DFT results

compound & system & theory & remark & result \\
\hline
amorphous SiO2 surface with an OH density of 4.1 nm⁻² & HfCl4 adsorbed on a full inhibitor layer of trimethoxy(phenyl)silane (bound by SiPh(OMe)3 + H* → SiC8H11O2* + CH4O; 2.1 per nm²), 1.45 nm² cell & transition-state theory on HSE06-D3(BJ)//r2SCAN+rVV10 & not checked against measurements; one patch of a glass that a learned potential made; the slab has a lower form; with estimated vibrations & Arrhenius activation energy Ea,des for desorption of the intact molecule, T = 250 °C 1.41 eV; log10 of the rate constant for non-dissociative desorption in s⁻¹ at 150 °C 1.9; log10 of the rate constant for non-dissociative desorption in s⁻¹ at 250 °C 5.2; log10 of the rate constant for non-dissociative desorption in s⁻¹ at 350 °C 7.3 \\
amorphous Si3N4 with 4.3 NH2 and 4.3 NH per nm² & isopropanol adsorbed, 1.16 nm² cell & transition-state theory on ωB97M-V//r2SCAN+rVV10 & not checked against measurements; one patch of a glass that a learned potential made; the slab has a lower form & Arrhenius activation energy Ea,des for desorption of the intact molecule, T = 250 °C 0.78 eV; log10 of the rate constant for non-dissociative desorption in s⁻¹ at 150 °C 7.5; log10 of the rate constant for non-dissociative desorption in s⁻¹ at 250 °C 9.3; log10 of the rate constant for non-dissociative desorption in s⁻¹ at 350 °C 10.5; log10 of the rate constant for non-dissociative desorption in s⁻¹ at 450 °C 11.4 \\
bare W(110) slab & MoOCl4 adsorbed on a full inhibitor layer of butanal (bound by butanal → C4H7O* + ½ H2; 4.0 per nm²), 1.48 nm² cell & transition-state theory on r2SCAN+rVV10 & not checked against measurements; it binds more strongly between the inhibitors; rates may be too high at low temperature; the adsorbed precursor is ionized, so this holds only at about one per cell; with estimated vibrations & Arrhenius activation energy Ea,des for desorption of the intact molecule, T = 400 °C 1.22 eV; lg(A/s⁻¹) for desorption of the undissociated molecule, T = 400 °C 16.6; log10 of the rate constant for non-dissociative desorption in s⁻¹ at 250 °C 4.8; log10 of the rate constant for non-dissociative desorption in s⁻¹ at 400 °C 7.5; log10 of the rate constant for non-dissociative desorption in s⁻¹ at 550 °C 9.1 \\
amorphous Al2O3 surface with an OH density of 7.2 nm⁻² & WCl5 adsorbed on a full inhibitor layer of bis(dimethylamino)dimethylsilane (bound by SiMe2(NMe2)2 + H* → SiC4H12N* + C2H7N; 1.8 per nm²), less one molecule per cell,, 1.11 nm² cell & transition-state theory on HSE06-D3(BJ)//r2SCAN+rVV10 & not checked against measurements; one patch of a glass that a learned potential made; the slab has a lower form; with estimated vibrations & Arrhenius activation energy Ea,des for desorption of the intact molecule, T = 400 °C 1.94 eV; log10 of the rate constant for non-dissociative desorption in s⁻¹ at 250 °C -0.6; log10 of the rate constant for non-dissociative desorption in s⁻¹ at 400 °C 3.6; log10 of the rate constant for non-dissociative desorption in s⁻¹ at 550 °C 6.2 \\
bare Cu(111) slab & trichloro(propyl)silane adsorbed, 0.88 nm² cell & transition-state theory on rev-vdW-DF2//r2SCAN+rVV10 & this method missed its lab check on desorption & Arrhenius activation energy Ea,des for desorption of the intact molecule, T = 250 °C 0.48 eV; log10 of the rate constant for non-dissociative desorption in s⁻¹ at 150 °C 11.3; log10 of the rate constant for non-dissociative desorption in s⁻¹ at 250 °C 12.5 \\
bare Ru(0001) slab & MoCl5 adsorbed on a full inhibitor layer of pyridine (bound by pyridine → pyridine*; 2.5 per nm²), less one molecule per cell,, 1.57 nm² cell & transition-state theory on optB88-vdW//r2SCAN+rVV10 & not checked against measurements; with estimated vibrations & Arrhenius activation energy Ea,des for desorption of the intact molecule, T = 400 °C 5.11 eV; log10 of the rate constant for non-dissociative desorption in s⁻¹ at 250 °C -30.6; log10 of the rate constant for non-dissociative desorption in s⁻¹ at 400 °C -19.7; log10 of the rate constant for non-dissociative desorption in s⁻¹ at 550 °C -12.7 \\
bare Mo(110) & MoCl5 adsorbed on a full inhibitor layer of diethyl sulfide (bound by Et2S → C2H5S* + C2H5*; 2.6 per nm²), 1.54 nm² cell & transition-state theory on r2SCAN+rVV10 & not checked against measurements; the inhibitors move aside, over an unknown barrier; with estimated vibrations & Arrhenius activation energy Ea,des for desorption of the intact molecule, T = 400 °C 4.74 eV; lg(A/s⁻¹) for desorption of the undissociated molecule, T = 400 °C 18.1; log10 of the rate constant for non-dissociative desorption in s⁻¹ at 250 °C -27.7; log10 of the rate constant for non-dissociative desorption in s⁻¹ at 400 °C -17.4; log10 of the rate constant for non-dissociative desorption in s⁻¹ at 550 °C -11.0 \\
amorphous HfO2 surface with an OH density of 6.7 nm⁻² & tetrakis(dimethylamido)hafnium adsorbed on a full inhibitor layer of 1,3-dimethylimidazol-2-ylidene (bound by IMe + H* → C5H9N2*; 0.8 per nm²), 1.19 nm² cell & transition-state theory on r2SCAN+rVV10 & not checked against measurements; crowded by its periodic images; one patch of a glass that a learned potential made; with estimated vibrations & Arrhenius activation energy Ea,des for desorption of the intact molecule, T = 250 °C 1.96 eV; lg(A/s⁻¹) for desorption of the undissociated molecule, T = 250 °C 24.7; log10 of the rate constant for non-dissociative desorption in s⁻¹ at 150 °C 1.3; log10 of the rate constant for non-dissociative desorption in s⁻¹ at 250 °C 5.8; log10 of the rate constant for non-dissociative desorption in s⁻¹ at 350 °C 8.8 \\
Cu2O(100) with 5.6 bridging OH/nm² (model of native copper oxide) & MoCl5 adsorbed on a full inhibitor layer of acetylacetone (enol) (bound by Hacac + OH* → C5H7O2* + H2O; 2.8 per nm²), less one molecule per cell,, 1.43 nm² cell & transition-state theory on optB88-vdW//r2SCAN+rVV10 & not checked against measurements; with estimated vibrations & Arrhenius activation energy Ea,des for desorption of the intact molecule, T = 400 °C 2.16 eV; log10 of the rate constant for non-dissociative desorption in s⁻¹ at 250 °C -3.9; log10 of the rate constant for non-dissociative desorption in s⁻¹ at 400 °C 0.8; log10 of the rate constant for non-dissociative desorption in s⁻¹ at 550 °C 3.7 \\
amorphous Ta2O5 surface with an OH density of 4.7 nm⁻² & aniline adsorbed, 1.27 nm² cell & transition-state theory on r2SCAN+rVV10 & not checked against measurements; one patch of a glass that a learned potential made; the slab has a lower form & Arrhenius activation energy Ea,des for desorption of the intact molecule, T = 250 °C 1.35 eV; lg(A/s⁻¹) for desorption of the undissociated molecule, T = 250 °C 18.0; log10 of the rate constant for non-dissociative desorption in s⁻¹ at 150 °C 1.9; log10 of the rate constant for non-dissociative desorption in s⁻¹ at 250 °C 5.0; log10 of the rate constant for non-dissociative desorption in s⁻¹ at 350 °C 7.1; log10 of the rate constant for non-dissociative desorption in s⁻¹ at 450 °C 8.6 \\
bare (100) face of TiN & butanethiol adsorbed, 1.16 nm² cell & transition-state theory on optB88-vdW//r2SCAN+rVV10 & not checked against measurements & Arrhenius activation energy Ea,des for desorption of the intact molecule, T = 250 °C 0.98 eV; log10 of the rate constant for non-dissociative desorption in s⁻¹ at 150 °C 5.9; log10 of the rate constant for non-dissociative desorption in s⁻¹ at 250 °C 8.2; log10 of the rate constant for non-dissociative desorption in s⁻¹ at 350 °C 9.7; log10 of the rate constant for non-dissociative desorption in s⁻¹ at 450 °C 10.7 \\
hydroxylated monoclinic ZrO2(-111), with 4.5 bridging OH per nm² & MoOF4 adsorbed, 1.33 nm² cell & transition-state theory on ωB97M-V//r2SCAN+rVV10 & not checked against measurements; includes a rearrangement of the surface & Arrhenius activation energy Ea,des for desorption of the intact molecule, T = 250 °C 3.03 eV; log10 of the rate constant for non-dissociative desorption in s⁻¹ at 150 °C -17.8; log10 of the rate constant for non-dissociative desorption in s⁻¹ at 250 °C -10.8; log10 of the rate constant for non-dissociative desorption in s⁻¹ at 350 °C -6.2; log10 of the rate constant for non-dissociative desorption in s⁻¹ at 450 °C -2.8 \\
AlN(0001) with 3/4 ML NH2 and 1/4 ML NH3 on the top-layer Al atoms & bis(cyclopentadienyl)dimethylhafnium adsorbed, 1.00 nm² cell & transition-state theory on r2SCAN+rVV10 & not checked against measurements; the polar slab has an unscreened field & Arrhenius activation energy Ea,des for desorption of the intact molecule, T = 250 °C 0.57 eV; lg(A/s⁻¹) for desorption of the undissociated molecule, T = 250 °C 17.2; log10 of the rate constant for non-dissociative desorption in s⁻¹ at 150 °C 10.3; log10 of the rate constant for non-dissociative desorption in s⁻¹ at 250 °C 11.7; log10 of the rate constant for non-dissociative desorption in s⁻¹ at 350 °C 12.5; log10 of the rate constant for non-dissociative desorption in s⁻¹ at 450 °C 13.1 \\
amorphous Si2N2O with 1.7 NH2, 3.4 OH and 3.4 NH per nm² & SiCl4 adsorbed, 1.18 nm² cell & transition-state theory on ωB97M-V//r2SCAN+rVV10 & not checked against measurements; one patch of a glass that a learned potential made; the slab has a lower form & Arrhenius activation energy Ea,des for desorption of the intact molecule, T = 250 °C 0.38 eV; log10 of the rate constant for non-dissociative desorption in s⁻¹ at 150 °C 11.1; log10 of the rate constant for non-dissociative desorption in s⁻¹ at 250 °C 12.0; log10 of the rate constant for non-dissociative desorption in s⁻¹ at 350 °C 12.6; log10 of the rate constant for non-dissociative desorption in s⁻¹ at 450 °C 12.9 \\